Simulation summary

* double perovskite Sr2AlTaO6 [Fm-3m], -1.2% uniaxial strain along [001]: PBEsol lowest optical phonon at the zone centre (negative if imaginary) -59.80 cm⁻¹
* At1 Cl1 H8 N2 [F-43m], under 6 GPa: r²SCAN+D3(BJ) static dielectric constant 6.3